Simulation summary

HSE06 hybrid DFT gives cryolite-type sodium hexafluoromanganate(III) a high-frequency dielectric constant of 2.00, a real part of the refractive index of 1.42, a n_max − n_min of 0.038, a sub-bandgap reflectance of 0.030 and an αe of 7.41 Å³ per formula unit.
r2SCAN meta-GGA predicts that Ba3Nb6Si4O26 (space group P-62m) has a Kurtz–Perry effective second-harmonic generation coefficient dKP of 0.99 pm/V, a maximum second-order NLO coefficient d for co-polarized fundamental and SH waves of 1.43 pm/V and a Miller δ of 0.029 pm/V.
r²SCAN+U predicts that MnCr2TeO8 (space group Cmmm) (calculated at 300 K) has a wavenumber below which modes carry 50% of the heat in a polycrystal with 100 nm grains of 150 1/cm and a wavenumber below which modes carry 90% of the heat in a polycrystal with 100 nm grains of 330 1/cm.
r²SCAN+rVV10 gives Mg2In2Se5 (space group P-3m1) a single-axis rms displacement u_rms (Mg, 298 K) of 0.132 Å, a single-axis rms displacement u_rms (In, 298 K) of 0.123 Å and a single-axis rms displacement u_rms (Se, 298 K) of 0.118 Å.
r2SCAN meta-GGA gives Mg2CoIr5B2 (space group P4/mbm) a pressure coefficient dω/dp of the highest optical phonon of 4.4 cm-1/GPa, a Grueneisen coefficient of the highest-lying vibrational mode of 1.78, a minimum mode Grüneisen parameter for frequencies at or above 50 cm-1 of 0.9 and a B0 of 237 GPa.
r²SCAN+U and HSE06 predicts that CaNi(SO4)2 (space group C2/m) (remark: has imaginary modes) has a high-frequency dielectric constant of 2.66, a real part of the refractive index of 1.63, a n_max − n_min of 0.023, a sub-bandgap reflectance of 0.057, an αe of 12.4 Å³ per formula unit and a frequency of the highest polar LO mode of 1284 1/cm.
r²SCAN+rVV10 and r²SCAN predicts that Ba2ZnP2 (space group Cmc21) has a stiffness matrix element C11 of 99.3 GPa, a stiffness matrix element C12 of 26.7 GPa, a stiffness matrix element C13 of 20.8 GPa, a stiffness matrix element C22 of 55.1 GPa, a stiffness matrix element C23 of 32.9 GPa and a stiffness matrix element C33 of 51.8 GPa.
r²SCAN+U gives Ba2FeRuO6 (space group Fm-3m) an average vibrational frequency of the barium atoms of 118 1/cm, an average vibrational frequency of the iron atoms of 209 1/cm, an average vibrational frequency of the ruthenium atoms of 258 1/cm and an average vibrational frequency of the oxygen atoms of 377 1/cm.